Q: What does r²SCAN give for InNb2C MAX phase?
A: The density of states within about 0.2 eV of the Fermi level is 0.434 states/eV per atom.

Task: estimate the MS-B86bl result for BaCuZnIn (space group R3m).
Answer: density of states within about 0.2 eV of the Fermi level 0.697 states/eV per atom and mean Fermi velocity 4.166 10⁵ m/s

Task: estimate the HSE06 result for RuMn2Si (space group #216).
Answer: density of states within about 0.2 eV of the Fermi level 0.188 states/eV per atom, spin polarisation near the Fermi level 85.54 % and largest spin moment on one atom 4.112 μB

Q: What does r²SCAN+SOC give for AlNiRuMn (space group #216)?
A: The density of states within about 0.2 eV of the Fermi level is 0.416 states/eV per atom, the largest spin moment on one atom is 3.482 μB and the largest orbital moment on one atom, in size is 0.026 μB.

Task: estimate the GAM result for Al3GaSc2 (space group #25).
Answer: density of states within about 0.2 eV of the Fermi level 0.342 states/eV per atom

Task: estimate the rSCAN result for MoW2Si2C5 (space group #156).
Answer: density of states within about 0.2 eV of the Fermi level 0.384 states/eV per atom

Q: What does rev-vdW-DF2 give for CuCr5 (space group #65)?
A: The density of states within about 0.2 eV of the Fermi level is 0.963 states/eV per atom.

Q: What does N12 give for Al3B2P4Sb (space group #160)?
A: The density of states within about 0.2 eV of the Fermi level is 0.198 states/eV per atom.

Q: What does PBEsol give for Ti2HfB6 (space group #191) (at the lattice parameters of HfZr2B6)?
A: The density of states within about 0.2 eV of the Fermi level is 0.148 states/eV per atom.

Task: estimate the PBEsol result for PbSi3Ge4 (space group #156).
Answer: density of states within about 0.2 eV of the Fermi level 0.158 states/eV per atom, shear modulus (Hill average) 33.34 GPa, Young's modulus (Hill average) 85.56 GPa, elastic constant C11 111.4 GPa, elastic constant C12 49.93 GPa and elastic constant C13 34.92 GPa

Task: estimate the PBEsol result for RuNb2TaN4 (space group #156).
Answer: density of states within about 0.2 eV of the Fermi level 0.475 states/eV per atom

Q: What does WC give for W4NbTa3 (space group #123)?
A: The density of states within about 0.2 eV of the Fermi level is 0.705 states/eV per atom.

Task: estimate the LDA result for In2Zn3Te2 (space group #166) (at the lattice parameters of Ni3In2Te2) (remark: doubtful).
Answer: density of states within about 0.2 eV of the Fermi level 0.370 states/eV per atom

Q: What does SCAN give for RuCa4 (space group #221)?
A: The density of states within about 0.2 eV of the Fermi level is 0.784 states/eV per atom.

Q: What does PBEsol give for Zr4CN3 (space group Pm) (on the lattice of Nb4CN3)?
A: The density of states within about 0.2 eV of the Fermi level is 0.301 states/eV per atom.

Q: What does MS1 give for In4N3P (space group #156)?
A: The density of states within about 0.2 eV of the Fermi level is 0.090 states/eV per atom.

Q: What does PBEsol+SOC give for Ag2Te2Se (space group #12) ([100]–[010] shear strain: +3.6%)?
A: The density of states within about 0.2 eV of the Fermi level is 0.522 states/eV per atom.

Q: What does r²SCAN give for Al3Cu5 (space group #65)?
A: The density of states within about 0.2 eV of the Fermi level is 0.177 states/eV per atom.

Task: estimate the rev-vdW-DF2 result for AlInCa (space group #189) (remark: doubtful).
Answer: density of states within about 0.2 eV of the Fermi level 0.386 states/eV per atom

Q: What does MS2 give for HfTaCu (space group I4mm)?
A: The density of states within about 0.2 eV of the Fermi level is 1.058 states/eV per atom and the mean Fermi velocity is 3.260 10⁵ m/s.

Q: What does PBEsol give for Zn4Au (space group #71) (at the lattice parameters of AuAg4)?
A: The density of states within about 0.2 eV of the Fermi level is 0.329 states/eV per atom.

Q: What does PBEsol give for Co2YB2 (space group #139)?
A: The density of states within about 0.2 eV of the Fermi level is 0.329 states/eV per atom, the Drude plasma energy (mean over directions) is 4.436 eV, the Drude plasma energy (in the basal plane) is 3.880 eV, the Drude plasma energy (along c) is 5.378 eV, the resistivity times mean free path, ρλ (mean over directions) is 13.67 10⁻¹⁶ Ω m² and the resistivity times mean free path, ρλ (in the basal plane) is 17.97 10⁻¹⁶ Ω m².

Q: What does SOGGA give for In3CoBa (space group #221) (at the lattice parameters of BaRuIn3)?
A: The density of states within about 0.2 eV of the Fermi level is 0.648 states/eV per atom and the largest spin moment on one atom is 0.000 μB.

Task: estimate the HSE06 result for W2TaCN2 (space group #38).
Answer: density of states within about 0.2 eV of the Fermi level 0.324 states/eV per atom

Task: estimate the PBEsol result for AlAg2 (space group #8).
Answer: density of states within about 0.2 eV of the Fermi level 0.279 states/eV per atom

Task: estimate the LDA result for Y2B (space group #166) (at the lattice parameters of Y2C).
Answer: density of states within about 0.2 eV of the Fermi level 1.622 states/eV per atom and mean Fermi velocity 2.027 10⁵ m/s

Task: estimate the PBEsol result for Ni5Ta (space group #216).
Answer: density of states within about 0.2 eV of the Fermi level 0.741 states/eV per atom

Task: estimate the r²SCAN result for MoHfC2 (space group #160).
Answer: density of states within about 0.2 eV of the Fermi level 0.056 states/eV per atom

Task: estimate the PBEsol result for Al2CuRh (space group #123).
Answer: density of states within about 0.2 eV of the Fermi level 0.357 states/eV per atom, mean Fermi velocity 7.097 10⁵ m/s, shear modulus (Hill average) 61.91 GPa, Young's modulus (Hill average) 165.8 GPa, Drude plasma energy (mean over directions) 6.436 eV and Drude plasma energy (in the basal plane) 6.941 eV

Q: What does r²SCAN+SOC give for CuGePSe (space group #160)?
A: The density of states within about 0.2 eV of the Fermi level is 0.130 states/eV per atom.

Task: estimate the r²SCAN result for Cu3Sr (space group #166).
Answer: density of states within about 0.2 eV of the Fermi level 0.367 states/eV per atom, mean Fermi velocity 6.870 10⁵ m/s, Drude plasma energy (mean over directions) 5.213 eV, Drude plasma energy (in the basal plane) 6.103 eV, Drude plasma energy (along c) 2.656 eV and resistivity times mean free path, ρλ (mean over directions) 15.20 10⁻¹⁶ Ω m²

Task: estimate the HSE06 result for Zn2CuMg (space group #119) (at the lattice parameters of MgAgZn2).
Answer: density of states within about 0.2 eV of the Fermi level 0.216 states/eV per atom and mean Fermi velocity 11.97 10⁵ m/s